DFT results

1. KHF2 (R-3m): hybrid DFT (HSE06) calculated E_g 8.67 eV
2. Co5GaC2 (Immm, #71), +1% biaxial strain in the (001) plane, other dimensions held: DFT (PBEsol) calculated E_g 0.00 eV